First-principles data

At the r²SCAN level, a (102)-oriented surface of chalcopyrite ZnGeAs₂ (I-42d, tetragonal) shows a surface energy of 0.74 J/m2.
According to r²SCAN, a (311)-oriented surface of calcium scandium oxide (CaSc₂O₄) (Fd-3m, cubic) has a surface energy of 1.37 J/m2.
According to r²SCAN, a (110)-oriented surface of lanthanum ruthenium nitride (La₂RuN₃) (Immm, orthorhombic) has a surface energy of 1.10 J/m2.
At the r²SCAN level, a (103)-oriented surface of Mg-Nb-Sn compound Mg₃Nb₁₅Sn₂ (P-4m2, tetragonal) shows a surface energy of 1.91 J/m2.
According to r²SCAN, a (11-23)-oriented surface of NaClF₂ (R-3m, rhombohedral) has a surface energy of 0.24 J/m2.
According to r2SCAN+U, the (10-1) surface of NaFeAl4O8 (P2/m) has a surface energy of 1.10 J/m2.
According to r2SCAN+rVV10, a (001)-oriented surface of copper cadmium arsenide (Cu₃CdAs₄) (I-42m, tetragonal) (remark: perhaps lowered by a distortion) has a surface energy of 0.30 J/m2.
According to r²SCAN, a (001)-oriented surface of Si₂B₁₁P (Cm, monoclinic) (remark: may be polar) has a surface energy of 2.78 J/m2.
At the r²SCAN level, a (100)-oriented surface of B₂AsP (I-42d, tetragonal) shows a surface energy of 1.83 J/m2.
According to r²SCAN, the (100) surface of Nb4V12BeB9 (P4/mcc) has a surface energy of 3.48 J/m2.
According to r²SCAN, a (21-30)-oriented surface of tungsten rhenium carbide (WReC₂) (P6₃/mmc, hexagonal) has a surface energy of 3.48 J/m2.
According to r²SCAN, a (311)-oriented surface of V-Mo compound VMo (Fd-3m, cubic) has a surface energy of 3.25 J/m2.
At the r²SCAN level, a (100)-oriented surface of Na₄Li₂Cu₄SiTe₇ (C222₁, orthorhombic) shows a surface energy of 0.21 J/m2.
At the PBEsol level, a (331)-oriented surface of zincblende MnN (nonmagnetic calculation) shows a surface energy of 1.69 J/m2.
At the r2SCAN+rVV10 level, a (111)-oriented surface of As₄Te₄ (P2₁/c, monoclinic) shows a surface energy of 0.24 J/m2.
At the r²SCAN level, a (211)-oriented surface of double perovskite Cs₂BiCuCl₆ (remark: perhaps lowered by a distortion) shows a surface energy of 0.21 J/m2.
According to r2SCAN+rVV10, a (40-1)-oriented surface of VSCl (C2/m, monoclinic) has a surface energy of 0.29 J/m2.
At the r2SCAN+rVV10 level, the (110) surface of anti-Ruddlesden–Popper Ba4As2O (I4/mmm) (another cut) (remark: may be polar) shows a surface energy of 1.01 J/m2.
At the r²SCAN level, a (211)-oriented surface of Pd-Pt compound PdPt₇ (Fm-3m, cubic) shows a surface energy of 1.89 J/m2.
According to r²SCAN, a (132)-oriented surface of Mn-Co-Al compound MnCo₅Al₆ (Cmmm, orthorhombic) has a surface energy of 2.09 J/m2.
At the r²SCAN level, a (001)-oriented surface of manganese cobalt germanide (Mn₁₁CoGe₄) (Pmm2, orthorhombic) shows a surface energy of 1.24 J/m2.
According to r²SCAN, a (203)-oriented surface of beryllium mercury zinc phosphide (Be₄HgZnP₄) (P-4m2, tetragonal) (remark: perhaps lowered by a distortion) has a surface energy of 0.48 J/m2.
At the r²SCAN level, a (10-3)-oriented surface of tantalum vanadium sulfide (TaVS₆) (Pm, monoclinic) shows a surface energy of 0.06 J/m2.
At the r²SCAN level, a (001)-oriented surface of lithium iron germanide (LiFe₂Ge) (Pmmn, orthorhombic) shows a surface energy of 0.93 J/m2.